DFT results

formula; case; functional; remark; smallest-magnitude principal value of the HFC tensor A(¹³⁹La) [MHz]; intermediate-magnitude principal value of the ¹³⁹La hyperfine tensor [MHz]; lanthanum-139 principal hyperfine constant A_zz (largest in magnitude) [MHz]
A-type La2O3; Hf(La)–O(i) pair, charge 0, spin 1/2, about Cs symmetry, nucleus: La with 7 O at 2.33 to 2.92 Å, 5.27 Å from the atom with the most spin; HSE06 hybrid DFT; "this charge is never the stable one; the isotropic part lacks core polarization"; -4.88; -6.37; -6.57